Simulation summary

transition-state theory on r2SCAN+rVV10 with PBEsol's prefactor predicts that an Cu adatom at a close-packed step on Cu(100) with Co at alternate step-edge sites (remark: this method missed its lab check on barriers; the added element's arrangement is assumed) has a rate per path of hopping on the terrace (25 °C) of 130 s⁻¹, a rate per path of hopping on the terrace (100 °C) of 16000 s⁻¹, a rate per path of hopping on the terrace (250 °C) of 4e+06 s⁻¹ and a rate per path of hopping on the terrace (400 °C) of 8.6e+07 s⁻¹.